{"formula": "initially bare Ge(100), with buckled dimers (p(2×2)), then modified (added HF: 1.6 per nm²)", "case": "recoil ejection of GeF from the surface, kick along the outward normal to the group GeF as a whole, which has 3 Ge-Ge bonds to the surface and whose Ge lies 1.68 Å below the highest atom, 1.28 nm² cell at 0 K, one trajectory after a recoil of 6.676 eV", "xc": "r2SCAN molecular dynamics", "normal kinetic energy of GeF at 145.3 fs [eV]": 1.11, "normal kinetic energy of GeF at 179.8 fs [eV]": 0.84, "normal kinetic energy of GeF at 220.3 fs [eV]": 0.68}